Simulation summary

According to RPBE//rev-vdW-DF2, the reaction cyclo[CH(SiI2)CHCHCHCH]* → cyclo[CH(SiI)CHCHCHCH]* + I* on Si-terminated hexagonal MoSi2(10-11) (remark: the surface itself rearranges; the saddle has no imaginary mode on a rigid slab; the barrier may be too low, as DFT didn't follow the whole path) has an activation barrier relative to the adsorbed reactant of 0.11 eV.